the first intermediate in the aqueous cleavage of the Si-N bond of Si(NH2)2F-NHSiH3 (a cluster model of silicon nitride) by H2PO4⁻ (3 further explicit waters, etchant at 1 mol/L, associative path; at this point: adduct) was studied in B3LYP-D4/C-PCM, where its Si-N distance (bond to the leaving group) equals 1.730 Å, its Si-O distance (new bond) equals 1.685 Å and its angle between the new bond and the bond to the leaving group equals 116 degrees.
the third transition state in the aqueous cleavage of the Si-N bond of Si(NH2)2(OH)-NHSiH3 (a cluster model of silicon nitride) by HF with H3O⁺ (3 further explicit waters, etchant at 1 mol/L, its parts already together, associative path; at this point: Si-O forms) was studied in B3LYP-D4/C-PCM, where its Si-N distance (bond to the leaving group) equals 1.720 Å, its magnitude of the imaginary frequency equals 42 cm-1, its Si-O distance (forming bond) equals 2.796 Å and its angle between the forming bond and the bond to the leaving group equals 174 degrees.
the gas-phase reaction Si(CH3)3(OCH3) + cyclo[NHSiH2NHSiH2] → Si(CH3)3(cyclo[NSiH2NHSiH2]) + CH3OH (second reactant: a molecular model of a silazane ring of two Si; surface modeled: silicon nitride) was studied in ωB97X-D3(BJ), where its Si-N distance (new bond in the first product) equals 1.73 Å, its Si-N Mayer bond order (new bond in the first product) equals 1.06, its Hirshfeld charge on the Si at the reaction site in the first product equals 0.43 e, its H-O distance (new bond in the second product) equals 0.96 Å and its H-O Mayer bond order (new bond in the second product) equals 0.98.
Within B3LYP-D4/C-PCM, the first intermediate in the aqueous cleavage of the Si-N bond of Si(NHSiH3)(NH2)2-NH2 (a cluster model of silicon nitride) by F⁻ (3 further explicit waters, etchant at 1 mol/L, associative path; at this point: adduct) is found to have a Si-N distance (bond to the leaving group) of 1.843 Å, a Si-F distance (new bond) of 1.811 Å and an angle between the new bond and the bond to the leaving group of 177 degrees.
the transition state of the gas-phase reaction HN(CH3)2 + Si(NH2)(OSiH3)3 → NH3 + Si(OSiH3)3(N(CH3)2) (singlet path; second reactant: a molecular model of an amino group on oxide; surface modeled: silicon oxynitride) was studied in ωB97X-D3(BJ), where its Si-N distance (forming bond) equals 1.87 Å and its Si-N Mayer bond order (forming bond) equals 0.81.
Within B3LYP-D4/C-PCM, TS1 of Si-N scission by NH3(aq) (silicon nitride modeled as the cluster Si(NH2)2F-NHSiH3) (3 further explicit waters, etchant at 1 mol/L, associative path; at this point: Si-O forms and H transfer) (remark: the vibrations don't confirm a saddle) is found to have a Si-N distance (bond to the leaving group) of 1.709 Å, a magnitude of the imaginary frequency of 27 cm-1, a Si-O distance (forming bond) of 2.761 Å and an angle between the forming bond and the bond to the leaving group of 79 degrees.
Within B3LYP-D4/C-PCM, the second transition structure along the aqueous reaction pathway for water-induced Si–N scission in SiCN modeled as a Si(CH3)(NH2)2-NHSiH3 cluster (3 further explicit waters, in pure water, associative path; at this point: H transfer) is found to have a Si-N distance (bond to the leaving group) of 1.946 Å and a magnitude of the imaginary frequency of 688 cm-1.
Within ωB97X-D3(BJ), the reactant complex of the gas-phase reaction Si(CH3)2(N(CH3)2)2 + cyclo[NHSiH2NHSiH2] → Si(CH3)2(N(CH3)2)(NHSiH2NHSiH2N(CH3)2) (singlet; second reactant: a molecular model of a silazane ring of two Si; surface modeled: silicon nitride) is found to have a Si-N distance (shorter bond that the reaction breaks) of 1.74 Å, a Si-N Mayer bond order (shorter bond that the reaction breaks) of 1.02, a Si-N distance (longer bond that the reaction breaks) of 1.78 Å, a Si-N Mayer bond order (longer bond that the reaction breaks) of 0.89, a Si-N distance (shorter bond that the reaction forms) of 2.50 Å and a Si-N Mayer bond order (shorter bond that the reaction forms) of 0.20.
Within B3LYP-D4/C-PCM, the second intermediate in the aqueous cleavage of the Si-N bond of Si(NHSiH3)3-NH2 (a cluster model of silicon nitride) by water (helped by H3PO4) (3 further explicit waters, etchant at 1 mol/L, associative path; at this point: adduct) is found to have a Si-N distance (bond to the leaving group) of 2.039 Å, a Si-O distance (new bond) of 1.754 Å and an angle between the new bond and the bond to the leaving group of 178 degrees.
Within B3LYP-D4/C-PCM, the second transition state in the aqueous cleavage of the Si-N bond of Si(OH)2-NH in the ring Si(OH)2NH(SiH2NH)3 (a cluster model of silicon nitride) by OH⁻ (3 further explicit waters, etchant at 1 mol/L, associative path; at this point: H transfer) is found to have a Si-N distance (bond to the leaving group) of 1.845 Å and a magnitude of the imaginary frequency of 607 cm-1.
Within ωB97X-D3(BJ), gaseous Si(NMe2)3(NEtMe) (name: tris(dimethylamino)(ethylmethylamino)silane) is found to have a Si-N distance (center to ligand) of 1.721 Å, a smallest N-Si-N angle of 104 degrees and a largest N-Si-N angle of 112 degrees.
gaseous Si(NH2)3⁺ (singlet, cation of: triamidosilicon) was studied in ωB97X-D3(BJ), where its Si-N distance (center to ligand) equals 1.646 Å and its N-Si-N angle equals 120 degrees.
the second transition structure in the reaction where the H2PO4⁻ anion cleaves the Si–N bond of Si(NHSiH3)2F–NHSiH3 (a molecular model of silicon nitride) in water (3 further explicit waters, etchant at 1 mol/L, associative path; at this point: H transfer) was studied in B3LYP-D4/C-PCM, where its Si-N distance (bond to the leaving group) equals 1.814 Å and its magnitude of the imaginary frequency equals 526 cm-1.
Within B3LYP-D4/C-PCM, the second transition state in the aqueous cleavage of the Si-N bond of Si(OPO(OH)2)(OH)2-NHSiH3 (a cluster model of nitride in phosphoric acid) by HF with H3O⁺ (3 further explicit waters, etchant at 1 mol/L, its parts already together, associative path; at this point: Si-N breaks) is found to have a Si-N distance (bond to the leaving group) of 2.578 Å and a magnitude of the imaginary frequency of 118 cm-1.
the first transition state in the aqueous cleavage of the Si-N bond of Si(NH2)3-N(SiH3)2 (a cluster model of silicon nitride) by NH3 (3 further explicit waters, etchant at 1 mol/L, associative path; at this point: Si-O forms and H transfer) was studied in B3LYP-D4/C-PCM, where its Si-N distance (bond to the leaving group) equals 1.731 Å, its magnitude of the imaginary frequency equals 89 cm-1, its Si-O distance (forming bond) equals 2.631 Å and its angle between the forming bond and the bond to the leaving group equals 83 degrees.
Within B3LYP-D4/C-PCM, the third transition state of HF attack on the silicon nitride model cluster Si(NH2)3-N(SiH3)2 in aqueous solution (Si–N cleavage pathway) (3 further explicit waters, etchant at 1 mol/L, associative path; at this point: Si-O forms) is found to have a Si-N distance (bond to the leaving group) of 1.766 Å, a magnitude of the imaginary frequency of 130 cm-1, a Si-O distance (forming bond) of 2.788 Å and an angle between the forming bond and the bond to the leaving group of 171 degrees.
Within B3LYP-D4/C-PCM, the first intermediate (IM1) in the aqueous reaction of the NH2O⁻ ion with SiF3-N(SiH3)2 (silicon nitride cluster model, Si-N cleavage) (3 further explicit waters, etchant at 1 mol/L, associative path; at this point: adduct) is found to have a Si-N distance (bond to the leaving group) of 1.727 Å.
the second intermediate in the aqueous cleavage of the Si-N bond of Si(NH2)2-NH in the ring Si(NH2)2NH(SiH2NH)2 (a cluster model of silicon nitride) by water (helped by H3PO4) (3 further explicit waters, etchant at 1 mol/L, associative path; at this point: adduct) was studied in B3LYP-D4/C-PCM, where its Si-N distance (bond to the leaving group) equals 1.754 Å, its Si-O distance (new bond) equals 1.662 Å and its angle between the new bond and the bond to the leaving group equals 119 degrees.
Within B3LYP-D4/C-PCM, the first intermediate in the aqueous cleavage of the Si-N bond of Si(NHSiH3)(NH2)2-NHSiH3 (a cluster model of silicon nitride) by HF2⁻ (3 further explicit waters, etchant at 1 mol/L, associative path; at this point: adduct) is found to have a Si-N distance (bond to the leaving group) of 1.755 Å, a Si-F distance (new bond) of 1.742 Å and an angle between the new bond and the bond to the leaving group of 91 degrees.
the ninth intermediate in the aqueous cleavage of the Si-N bond of Si(NH2)3-NHSi(OH)3 (a cluster model of silicon nitride) by water (helped by H3PO4) (3 further explicit waters, etchant at 1 mol/L, associative path; at this point: adduct) was studied in B3LYP-D4/C-PCM, where its Si-N distance (bond to the leaving group) equals 2.022 Å, its Si-O distance (new bond) equals 1.679 Å and its angle between the new bond and the bond to the leaving group equals 91 degrees.
Within B3LYP-D4/C-PCM, the third transition state in the aqueous cleavage of the Si-N bond of Si(OSiH3)(NH2)2-NHSiH3 (a cluster model of silicon oxynitride) by HF (3 further explicit waters, etchant at 1 mol/L, associative path; at this point: H transfer) is found to have a Si-N distance (bond to the leaving group) of 1.896 Å and a magnitude of the imaginary frequency of 440 cm-1.
Within B3LYP-D4/C-PCM, the first transition state in the aqueous cleavage of the Si-N bond of Si(OH)3-NHSiF3 (a cluster model of silicon nitride) by water (3 further explicit waters, in pure water, associative path; at this point: Si-O forms and 2 H transfers) is found to have a Si-N distance (bond to the leaving group) of 1.832 Å, a magnitude of the imaginary frequency of 654 cm-1, a Si-O distance (forming bond) of 1.803 Å and an angle between the forming bond and the bond to the leaving group of 173 degrees.
Within B3LYP-D4/C-PCM, the second transition state in the aqueous cleavage of the Si-N bond of Si(NH2)2F-NHSiH3 (a cluster model of silicon nitride) by HF with HCl (3 further explicit waters, etchant at 1 mol/L, its parts already together, associative path; at this point: H transfer) is found to have a Si-N distance (bond to the leaving group) of 1.801 Å and a magnitude of the imaginary frequency of 911 cm-1.
the fifth intermediate in the aqueous cleavage of the Si-N bond of Si(NH2)2(OH)-N(SiH3)2 (a cluster model of silicon nitride) by HF (3 further explicit waters, etchant at 1 mol/L, associative path; at this point: adduct) was studied in B3LYP-D4/C-PCM, where its Si-N distance (bond to the leaving group) equals 2.087 Å, its Si-F distance (new bond) equals 1.740 Å and its angle between the new bond and the bond to the leaving group equals 86 degrees.
Within B3LYP-D4/C-PCM, the eighth intermediate in the aqueous cleavage of the Si-N bond of Si(NH2)2(OH)-N(SiH3)2 (a cluster model of silicon nitride) by water (helped by H3PO4) (3 further explicit waters, etchant at 1 mol/L, associative path; at this point: adduct) is found to have a Si-N distance (bond to the leaving group) of 2.016 Å.
the third transition state in the aqueous cleavage of the Si-N bond of Si(NH2)3-N(CH3)2 (a cluster model of SiCN) by F⁻ (3 further explicit waters, etchant at 1 mol/L, associative path; at this point: Si-N breaks) was studied in B3LYP-D4/C-PCM, where its Si-N distance (bond to the leaving group) equals 2.907 Å and its magnitude of the imaginary frequency equals 117 cm-1.
Within B3LYP-D4/C-PCM, the third transition state in the aqueous cleavage of the Si-N bond of SiF3-NHSiH3 (a cluster model of silicon nitride) by F⁻ (1 further explicit water, etchant at 1 mol/L, associative path; at this point: Si-N breaks) is found to have a Si-N distance (bond to the leaving group) of 3.122 Å and a magnitude of the imaginary frequency of 66 cm-1.
the first intermediate in the aqueous cleavage of the Si-N bond of Si(OH)3-N(SiH3)2 (a cluster model of silicon nitride) by HF with acetic acid (3 further explicit waters, etchant at 1 mol/L, its parts already together, associative path; at this point: adduct) was studied in B3LYP-D4/C-PCM, where its Si-N distance (bond to the leaving group) equals 1.754 Å, its Si-F distance (new bond) equals 1.756 Å and its angle between the new bond and the bond to the leaving group equals 90 degrees.
the third TS of OH⁻-induced Si–N bond scission in aqueous Si(NHSiH3)3-NH2 (a molecular model of silicon nitride) (3 further explicit waters, etchant at 1 mol/L, associative path; at this point: Si-N breaks and H transfer) was studied in B3LYP-D4/C-PCM, where its Si-N distance (bond to the leaving group) equals 2.217 Å and its magnitude of the imaginary frequency equals 453 cm-1.
the second transition state in the aqueous cleavage of the Si-N bond of Si(NH2)3-NHSiH3 (a cluster model of silicon nitride) by water (helped by H2PO4⁻) (3 further explicit waters, etchant at 1 mol/L, associative path; at this point: H transfer) was studied in B3LYP-D4/C-PCM, where its Si-N distance (bond to the leaving group) equals 1.784 Å and its magnitude of the imaginary frequency equals 583 cm-1.
the third intermediate in the aqueous cleavage of the Si-N bond of Si(OH)3-NH2 (a cluster model of silicon nitride) by F⁻ (4 further explicit waters, etchant at 1 mol/L, associative path; at this point: adduct) was studied in B3LYP-D4/C-PCM, where its Si-N distance (bond to the leaving group) equals 2.013 Å, its Si-F distance (new bond) equals 1.733 Å and its angle between the new bond and the bond to the leaving group equals 172 degrees.
Within B3LYP-D4/C-PCM, the intermediate in the aqueous cleavage of the Si-N bond of Si(OH)2-NH in the ring Si(OH)2NH(SiH2NH) (a cluster model of silicon nitride) by HF2⁻ (3 further explicit waters, etchant at 1 mol/L, associative path; at this point: adduct) is found to have a Si-N distance (bond to the leaving group) of 2.247 Å, a Si-F distance (new bond) of 1.669 Å and an angle between the new bond and the bond to the leaving group of 173 degrees.